DFT results

| crystal | symmetry | case | functional | remark | volume change per Si atom (from the pure host) [Å³] |
|---|---|---|---|---|---|
| TiN | Fm-3m | ordered alloy with Si on 1 of 8 N sites, neutral Ti8N7Si cell of symmetry Fm-3m | r²SCAN | good to about 1 Å³ | 13.0 |